alpha-quartz SiO2, arsenic–vacancy defect pair (As_Si–v_O), M_tot = 0 μ_B at q = +1, M_tot = 1 μ_B at q = 0, metastable state at q = 0; HISS (remark: one vibration describes it poorly; from an extrapolated curve; such barriers missed their lab check, and real ones can be far lower); classical electron capture barrier at charge +1 from the configuration coordinate diagram: 0.12 eV; Marcus activation energy for electron capture by the defect in charge state +1: 0.02 eV
β-Si3N4 in P63/m, #176, chromium on the silicon site (Cr_Si), net spin moment: 2 μB for charge 0, 3 μB for charge -1; r2SCAN meta-GGA (remark: from an extrapolated curve; such barriers missed their lab check, and real ones can be far lower); classical electron capture barrier at charge 0 from the configuration coordinate diagram: 1.25 eV
monoclinic HfO2, interstitial tantalum atom (Ta_i), net spin moment: 1 μB for charge +2, 0 μB for charge +1; r2SCAN meta-GGA (remark: such barriers missed their lab check, and real ones can be far lower); classical electron capture barrier at charge +2 from the configuration coordinate diagram: 0.14 eV; Marcus activation energy for electron capture by the defect in charge state +2: 0.10 eV
β-Ga2O3, chromium on the gallium site (Cr_Ga), Ga site type: 6 × O at mean 2.00 Å, spin polarization 2 μB at q = +1 and 3 μB at q = 0; HSE06 hybrid DFT (remark: the host also self-traps holes; such barriers missed their lab check, and real ones can be far lower); classical h⁺ capture barrier (CCD curve crossing, q_initial = 0): 0.03 eV; hole capture barrier from Marcus theory (initial charge state 0): 0.02 eV
monoclinic ZnGaInO4 in P2/m, #10, chromium on the gallium site (Cr_Ga), cation-ordered structure, total magnetic moment 2 μB for q = +1 and 3 μB for q = 0; DD-r2SCAN (remark: such barriers missed their lab check, and real ones can be far lower); classical electron capture barrier at charge +1 from the configuration coordinate diagram: 0.02 eV; Marcus activation energy for electron capture by the defect in charge state +1: 0.03 eV; classical h⁺ capture barrier (CCD curve crossing, q_initial = 0): 0.16 eV; hole capture barrier from Marcus theory (initial charge state 0): 0.11 eV
diamond cubic Si in Fd-3m, Mn on Si's site, net spin 3 μB at charge 0 and 4 μB at charge -1; r2SCAN meta-GGA (remark: may be a broken-symmetry spin state; the carrier changes its orbital on the way; from an extrapolated curve; such barriers missed their lab check, and real ones can be far lower); classical electron capture barrier at charge 0 from the configuration coordinate diagram: 0.17 eV
4H-SiC in P63mc, #186, cobalt on the silicon site (Co_Si), Si(h) site, total magnetization 1 μ_B (q = 0) and 2 μ_B (q = -1), metastable structure at q = -1; HISS (remark: from an extrapolated curve; such barriers missed their lab check, and real ones can be far lower); classical h⁺ capture barrier (CCD curve crossing, q_initial = -1): 0.90 eV
cubic InP in F-43m, #216, missing indium atom (v_In), net spin moment: 1 μB for charge -2, 0 μB for charge -3; HSE06 hybrid DFT (remark: the carrier changes its orbital on the way; such barriers missed their lab check, and real ones can be far lower); classical electron capture barrier at charge -2 from the configuration coordinate diagram: 0.00 eV; Marcus activation energy for electron capture by the defect in charge state -2: 0.00 eV; hole capture barrier from Marcus theory (initial charge state -3): 0.24 eV
bixbyite In2O3 in Ia-3, #206, aluminum on the indium site (Al_In), In site, CN = 6 (O), d_avg = 2.19 Å, M = 1 μB (q = +1), 0 μB (q = 0), metastable at q = 0; HSE06 hybrid DFT (remark: the host also self-traps holes; from an extrapolated curve; such barriers missed their lab check, and real ones can be far lower); classical h⁺ capture barrier (CCD curve crossing, q_initial = 0): 0.04 eV; hole capture barrier from Marcus theory (initial charge state 0): 0.08 eV
cubic C in Fd-3m, #227, monovacancy (v_C), net spin moment: 1 μB for charge +1, 0 μB for charge 0; r2SCAN meta-GGA (remark: the spin is unsure; may be a broken-symmetry spin state; such barriers missed their lab check, and real ones can be far lower); classical h⁺ capture barrier (CCD curve crossing, q_initial = 0): 0.20 eV; hole capture barrier from Marcus theory (initial charge state 0): 0.20 eV
HfSiO4 in I41/amd, P on Si's site, net spin 0 μB at charge +1 and 1 μB at charge 0; DD-r2SCAN (remark: one charge is never the lowest (negative U); the carrier changes its orbital on the way; from an extrapolated curve; such barriers missed their lab check, and real ones can be far lower); classical electron capture barrier at charge +1 from the configuration coordinate diagram: 0.39 eV; Marcus activation energy for electron capture by the defect in charge state +1: 0.37 eV; hole capture barrier from Marcus theory (initial charge state 0): 1.36 eV
wurtzite AlN in P63mc, vacancy of Al, net spin 1 μB at charge -2 and 0 μB at charge -3, in a metastable form at charge -2; r2SCAN meta-GGA (remark: such barriers missed their lab check, and real ones can be far lower); classical electron capture barrier at charge -2 from the configuration coordinate diagram: 1.10 eV; Marcus activation energy for electron capture by the defect in charge state -2: 1.80 eV
monoclinic ZrHfO4 in Pc, #7, gallium on the hafnium site (Ga_Hf), net spin moment: 1 μB for charge -2, 0 μB for charge -3; HSE06 hybrid DFT (remark: one charge is never the lowest (negative U); the same atoms are lower as another defect; such barriers missed their lab check, and real ones can be far lower); classical electron capture barrier at charge -2 from the configuration coordinate diagram: 0.12 eV; Marcus activation energy for electron capture by the defect in charge state -2: 0.12 eV
diamond-cubic Ge, substitutional iron (Fe_Ge), net spin moment: 5 μB for charge -1, 4 μB for charge -2; r2SCAN meta-GGA (remark: one charge would lose its carrier to a band; such barriers missed their lab check, and real ones can be far lower); classical electron capture barrier at charge -1 from the configuration coordinate diagram: 0.05 eV; Marcus activation energy for electron capture by the defect in charge state -1: 0.05 eV; classical h⁺ capture barrier (CCD curve crossing, q_initial = -2): 1.12 eV; hole capture barrier from Marcus theory (initial charge state -2): 0.99 eV
wurtzite ZnO, vacancy–hydrogen defect pair (v_O–H_i), M_tot = 0 μ_B at q = +3, M_tot = 1 μ_B at q = +2, metastable state at q = +2; r2SCAN meta-GGA (remark: one charge is never the lowest (negative U); the pair isn't bound at some charges; from an extrapolated curve; such barriers missed their lab check, and real ones can be far lower); classical electron capture barrier at charge +3 from the configuration coordinate diagram: 0.04 eV; Marcus activation energy for electron capture by the defect in charge state +3: 0.07 eV; hole capture barrier from Marcus theory (initial charge state +2): 0.00 eV
zinc-blende AlAs, cobalt on the aluminum site (Co_Al), net spin moment: 2 μB for charge 0, 3 μB for charge -1; DD-r2SCAN (remark: the carrier changes its orbital on the way; from an extrapolated curve; such barriers missed their lab check, and real ones can be far lower); classical h⁺ capture barrier (CCD curve crossing, q_initial = -1): 0.17 eV
CuAu-type GaInAs2, missing gallium atom (v_Ga), net spin moment: 0 μB for charge -1, 1 μB for charge -2; HSE06 hybrid DFT (remark: the spin is unsure; may be a broken-symmetry spin state; the carrier changes its orbital on the way; such barriers missed their lab check, and real ones can be far lower); classical electron capture barrier at charge -1 from the configuration coordinate diagram: 0.00 eV
alpha-Al2O3, phosphorus on the aluminum site (P_Al), net spin moment: 1 μB for charge +1, 0 μB for charge 0; DD-r2SCAN (remark: one charge is never the lowest (negative U); from an extrapolated curve; such barriers missed their lab check, and real ones can be far lower); classical electron capture barrier at charge +1 from the configuration coordinate diagram: 0.90 eV
m-ZrO2, chromium on the zirconium site (Cr_Zr), net spin moment: 2 μB for charge 0, 3 μB for charge -1; r2SCAN meta-GGA (remark: the host also self-traps holes; from an extrapolated curve; such barriers missed their lab check, and real ones can be far lower); classical h⁺ capture barrier (CCD curve crossing, q_initial = -1): 0.03 eV